First-principles data

harmonic transition-state theory on rev-vdW-DF2 run on the reaction Nb(N(CH3)2)* → Nb* + N(CH3)2* on Si-terminated NbSi2(10-12) (remark: this method missed its lab check on barriers; the surface itself rearranges) finished: log10 of the backward rate constant in s⁻¹ (300 °C, per site at unit coverages) = 6.0
r²SCAN-D4//ωB97X-D3(BJ) run on gas-phase dissociative ionization e⁻ + SiF3(NEt2) → SiF2(NEt2)⁺ + F + 2 e⁻ (remark: not checked against measurements) finished: thermochemical threshold energy at 0 K = 13.84 eV
ωB97M-V//ωB97X-D3(BJ) run on gas-phase CClBr3 fragmenting into CBr3 and atomic chlorine (remark: not checked against measurements) finished: bond dissociation energy at 0 K = 2.95 eV
transition-state theory on rev-vdW-DF2//r²SCAN+rVV10 run on bare TiN(100) surface, ethanethiol adsorbed, lateral cell area: 1.16 nm² (remark: not checked against measurements) finished: Arrhenius activation energy of molecular desorption (250 °C) = 0.65 eV, log10 of the rate constant of molecular desorption in s⁻¹ (150 °C) = 8.7, log10 of the rate constant of molecular desorption in s⁻¹ (250 °C) = 10.2, log10 of the rate constant of molecular desorption in s⁻¹ (350 °C) = 11.2, log10 of the rate constant of molecular desorption in s⁻¹ (450 °C) = 11.9
harmonic transition-state theory on optB88-vdW//rev-vdW-DF2 run on CH3C(CH2)NCH_ads → CH3C(CH)NCH_ads + H_ads on silicon-terminated CoSi2(111) (remark: the same calculation in rev-vdW-DF2 missed its lab check on barriers) finished: log10 of the forward rate constant in s⁻¹ (200 °C) = 8.6, log10 of the forward rate constant in s⁻¹ (300 °C) = 9.3, log10 of the forward rate constant in s⁻¹ (400 °C) = 9.8, log10 of the backward rate constant in s⁻¹ (300 °C, per site at unit coverages) = 8.1
rev-vdW-DF2//r²SCAN+rVV10 run on GaMe3 adsorbed on bare hexagonal La2O3(0001), not dissociated, surface concentration 0.83E14 cm-2 (remark: not checked against measurements) finished: adsorption energy (negative if bound) = -1.47 eV
PBE0-D3(BJ) run on gas-phase reaction MgCp(vinyl) → MgCp + vinyl finished: Mg-C distance to the leaving ligand in the reactant = 2.067 Å, total Wiberg-Mayer bond order to the leaving ligand = 0.55, relaxed force constant of the bond that breaks = 174 N/m, Bader charge on the leaving ligand in the reactant = -0.79 e, electronic dissociation energy to unrelaxed fragments = 326 kJ/mol
ωB97M-V//ωB97X-D3(BJ) run on gaseous MoCl(NH2)⁻, anion of: amidochloromolybdenum (remark: a ground state's spin is unsure) finished: ground-state spin multiplicity = 6
DFT (LDA) run on gallium-doped wurtzite Al0.67Sc0.33N (8.33% of cation sites), (0001) film, 0% biaxial strain, one Al28Sc16Ga4N48 SQS (remark: not checked against measurements) finished: lattice constant a = 3.248 Å, lattice constant c = 4.949 Å
HSE06 on r²SCAN geometries run on amorphous InGaZnO4 of low density (5.24 g/cm³), O atom (bonded to 2 In and 1 Zn at 2.03 to 2.17 Å), defect-free, quenched sample 2 (remark: such values missed their lab check; a learned potential made the glass) finished: quadrupole coupling C_Q of ¹⁷O = 4.39 MHz
r²SCAN on r²SCAN+rVV10 geometries run on α-cristobalite SiO2(101) slab terminated by 2.4 Me3SiO and 2.4 OH groups per nm² of surface, C atom (in C5H2F6O2; bonded to 3 F and C; one of 2 alike) of reacted hexafluoroacetylacetone (enol) (turned into C6H5F6O2 (with CH3 from the slab, on Si)), adsorbate coverage of 0.61 per nm² (remark: one of several forms of this termination; other products may be lower) finished: Bader charge of C (ground state) = 1.84 e, Bader charge of C (with the core hole, counting its charge) = 0.85 e, adsorbate's gain of Bader electrons with the core hole (which overstates the charge transfer) = 0.13
transition-state theory on HSE06-D3(BJ)//r²SCAN+rVV10 run on Si(001)-2x1:H containing one P atom in the subsurface position right below the reaction site, reaction Si3H8(g) + H* → SiH3* + Si2H6(g) (exchange with a surface group; the molecule's Si atom gives one of its own H atoms to the leaving group, and takes the surface's) at a surface Si atom, 2.36 nm² slab cell (remark: not checked against measurements; its electronic state is in doubt; other bonds change too) finished: log10 of the rate constant of crossing the barrier in s⁻¹ (from the adsorbed state, 800 °C) = 6.0, log10 of the rate constant of crossing the barrier in s⁻¹ (from the adsorbed state, 1000 °C) = 7.3
DFT (r2SCAN) run on Al-terminated CsCl-type NiAl(100) under a thin melt-quenched Si3N4 layer, layer of 48 atoms per nm², mean of 2 samples, 131 Å² surface cell (remark: a learned potential made the layer) finished: mean Al-N bond length between added atoms and the substrate = 1.95 Å, mean Al-Si bond length between added atoms and the substrate = 2.63 Å, mean Ni-N bond length between added atoms and the substrate = 2.07 Å
r²SCAN-D4//ωB97X-D3(BJ) run on reaction Co(OAc)2(g) → Co(OAc)(g) + OAc(g) (remark: not checked against measurements) finished: bond dissociation energy at 0 K = 4.59 eV
ωB97M-V//ωB97X-D3(BJ) run on reaction B(CF3)Cl2(g) + e⁻ → BCl2⁺(g) + CF3(g) + 2e⁻ (remark: not checked against measurements) finished: thermochemical threshold energy at 0 K = 11.61 eV
r²SCAN+rVV10 on rescaled rev-vdW-DF2 geometries run on atomic C on the Rh(100) surface, 1.7 C atoms/nm², most stable site (remark: the same calculation in rev-vdW-DF2 missed its lab check on pure metals) finished: adsorption energy (C taken from gaseous CH4 minus 2 H2, negative if exothermic) = 0.66 eV
TASK on r²SCAN+rVV10 geometries run on W(110)/ZrO2(100)/W(110) heterostructure in short circuit with ZrO2 in the P42/nmc phase, 8 cation planes thick, clamped to the polar phase's lattice, pseudocubic indices, fourfold axis in the plane along the polar phase's long axis, bcc W strained to fit the film, abrupt single-domain model (remark: not checked against measurements) finished: out-of-plane electric field in the film (magnitude) = 0.6 MV/cm
RPBE//rev-vdW-DF2 run on the reaction Al(CH3)3* + TiCl4* → Al(CH3)3Cl* + TiCl3* on Al-terminated Al3Ti(110) (remark: further bonds break past the saddle) finished: activation barrier from the separately adsorbed reactants = 1.44 eV
PBEsol ΔSCF on r²SCAN+rVV10 geometries run on bare RuAl(110) surface, C atom (in C14H17Ru; bonded to H, 2 C and Ru; one of 4 alike) of reacted Ru(EtCp)2 (split into C14H17Ru (on Al and Ru) and H (on Ru)), adsorbate coverage of 1.00 per nm² (remark: not checked against measurements; other products may be lower) finished: core-level C 1s binding-energy shift (relative to C bonded to H, 2 C and Ru in gaseous Ru(EtCp)2, 1.43, 1.43 and 2.18 Å from its heavy neighbours, after adding the adsorbate-free surface's work function) = -0.87 eV
DD-RSH-CAM + a hydrogenic model with r²SCAN's band mass run on MgZn7Se8 [F-43m], La on Mg's site, an ordered alloy (remark: less sure for a partly filled d or f shell; this method missed its lab check) finished: transition level above valence band (+1/0) = 3.18 eV, transition level below conduction band (+1/0) = 0.02 eV
ωB97M-V//ωB97X-D3(BJ) run on the gas-phase dissociation Al(SiH3)Cl2 → Al(SiH3)Cl + Cl (remark: not checked against measurements) finished: bond dissociation energy at 0 K = 5.04 eV
ωB97M-V//PBE0-D3(BJ) run on gas-phase reaction Ti(NMe2)3(acac) → Ti(NMe2)2(acac) + NMe2, acac: acetylacetonato (remark: not checked against measurements) finished: bond dissociation enthalpy at 298 K = 254.5 kJ/mol, Gibbs energy of reaction at 298 K and 1 bar = 197 kJ/mol, Gibbs energy of reaction at 500 K and 1 bar = 157 kJ/mol, Gibbs energy of reaction at 700 K and 1 bar = 117 kJ/mol
ωB97M-V//ωB97X-D3(BJ) run on the gas-phase dissociative ionization e⁻ + Ir(hfac)(C2H4)2 → Ir(C2H4)2 + hfac⁺ (rearranged) + 2 e⁻, hfac: hexafluoroacetylacetonato (remark: not checked against measurements) finished: thermochemical threshold energy at 0 K = 13.98 eV
rev-vdW-DF2 run on B substituting for one Ru atom at a depth of 2.3 Å in Ru(10-11) (remark: a host atom moved far off its site) finished: height of B above the clean surface's top atoms = -3.05 Å, displacement of B from the lattice site = 0.78 Å, distance from B to the nearest Ru = 2.06 Å, Bader charge of B = 0.06 e, largest displacement of a host atom = 1.31 Å
B2GP-PLYP-D3(BJ)//ωB97X-D3(BJ) run on F⁺ fragment ion production via e⁻ + IrF2 → IrF + F⁺ + 2e⁻ in the gas phase (remark: not checked against measurements) finished: thermochemical threshold energy at 0 K = 22.19 eV
r²SCAN on HSE06 geometries run on zincite (zinc monoxide), Cu–N complex (Cu_{Zn}–N_{O}), charge 0, spin 1, about C1 symmetry, nucleus: Zn with 3 O at 1.96 Å and 1 N at 2.06 Å, 3.16 Å from the atom with the most spin finished: quadrupole coupling eQVzz/h of ⁶⁷Zn = 12.3 MHz, net spin on the atom (in its Voronoi cell) = 0.052 electrons
hybrid DFT (HSE06) run on 4H-carborundum [P6_3mc], P–C complex (P_{Si}–C_{i}), 4H polytype, charge 0, spin 1/2, on the hexagonal site of Si, about Cs symmetry, nucleus: P with 4 C at 1.67 to 1.82 Å, part of the defect, 1.67 Å from the atom with the most spin (remark: the isotropic part lacks core polarization) finished: isotropic ³¹P hyperfine coupling a = -59.6 MHz, axial ³¹P hyperfine coupling b (A∥ = a + 2b) = -3.85 MHz
r²SCAN+rVV10 run on one Pt atom on substrate-free monolayer 1H-WSe2 with one vacant W site, transition-state structure for through-plane migration across the sheet finished: height above the sheet's mid-plane = 0.00 Å, Bader charge of Pt = -0.04 e, Hirshfeld moment of Pt = 0.00 μB, net spin moment = 0 μB, shortest Pt-Se distance = 2.44 Å, shortest Pt-W distance = 2.80 Å
scalar-relativistic r²SCAN run on F–Ba pair (neutral atoms, isolated), lowest of the calculated electronic states finished: highest occupied orbital energy (1.1 Å apart) = -2.29 eV, highest occupied orbital energy (1.2 Å apart) = -2.28 eV, highest occupied orbital energy (1.3 Å apart) = -2.30 eV, highest occupied orbital energy (1.4 Å apart) = -2.34 eV, highest occupied orbital energy (1.5 Å apart) = -2.40 eV, highest occupied orbital energy (1.6 Å apart) = -2.48 eV
DFT (r2SCAN) run on Si (elemental silicon) [Fd-3m], ordered Ga-for-Si substitution (1 per 16 Si sites), cell formula Si15Ga, SG F-43m, charge 0, tensile axis [111], other σ_ij = 0 finished: volume change (at 15% tensile strain) = 10.3 %, volume change (at 17.5% tensile strain) = 12.5 %, volume change (at 20% tensile strain) = 14.5 %, volume change (at 22.5% tensile strain) = 16.6 %
PBEsol on HSE06 geometries run on monoclinic hafnium(IV) oxide, C–N complex (C_{O}–N_{O}), charge +2, spin 1/2, on the O site with 3 Hf at a mean 2.08 Å and the O site with 3 Hf at a mean 2.08 Å, about C1 symmetry, nucleus: O with 4 Hf at 2.07 to 2.31 Å, 4.05 Å from the atom with the most spin finished: isotropic ¹⁷O hyperfine coupling a = -6.00 MHz, axial ¹⁷O hyperfine coupling b (A∥ = a + 2b) = -2.68 MHz, quadrupole coupling eQVzz/h of ¹⁷O = 0.72 MHz, net spin on the atom (in its Voronoi cell) = 0.020 electrons
PBE0-D3(BJ)//ωB97X-D3(BJ) run on intermediate minimum on the potential energy surface for the gas-phase ligand exchange Ga(C2H5)3 + AlH3 → GaH(C2H5)2 + AlH2(C2H5), singlet state, after bond formation but before bond cleavage (remark: not checked against measurements) finished: enthalpy at 298 K relative to the separated reactants = -111.8 kJ/mol